Simulation summary

CaZn2In (P4/mmm) by vdW-DF-cx (remark: doubtful) -> mean Fermi velocity 8.076 10⁵ m/s
YPd (Cmcm) by rev-vdW-DF2 (remark: doubtful) -> mean Fermi velocity 4.603 10⁵ m/s
InGa2Sn (Fm-3m) by MS-PBEl -> mean Fermi velocity 13.22 10⁵ m/s
Zr2RuZn (P4/mmm, tetragonal) by PBEsol (remark: doubtful) -> mean Fermi velocity 3.477 10⁵ m/s
MoAg3 (Pmmm) by LDA (VWN) (remark: doubtful) -> mean Fermi velocity 3.389 10⁵ m/s
ordered ZrW0.5Mo0.5 (P4mm, tetragonal) by PBEsol (remark: doubtful) -> mean Fermi velocity 3.961 10⁵ m/s
HfAuZnIn (F-43m, cubic) by r2SCAN (remark: doubtful) -> mean Fermi velocity 4.966 10⁵ m/s
L12 CrPt3 (Pm-3m) by r2SCAN (remark: doubtful) -> mean Fermi velocity 3.106 10⁵ m/s
ordered Mg0.25Cd0.25Zn0.5 (I4/mmm, tetragonal) by HSE06 (remark: doubtful) -> mean Fermi velocity 13.25 10⁵ m/s
RuPt3 (P4/mmm, tetragonal) by N12-SX (remark: doubtful) -> mean Fermi velocity 6.466 10⁵ m/s
D03 Fe3Ge by r2SCAN -> mean Fermi velocity 3.585 10⁵ m/s, spin polarisation near the Fermi level -52.28 %
Ti3Au (I4/mmm, tetragonal) by PBEsol (remark: doubtful) -> mean Fermi velocity 1.804 10⁵ m/s